DFT results

With DD-PBE0 on HSE06 geometries, we obtain for Be on Si's site next to interstitial H in 4H-SiC (space group P63mc) (4H polytype, charge 0, spin 1/2, on the quasi-cubic site of Si, about C1 symmetry, nucleus: Si with 4 C at 1.87 to 1.90 Å, 1.87 Å from the atom with the most spin) a net spin on the atom (in its Voronoi cell) of 0.005 electrons.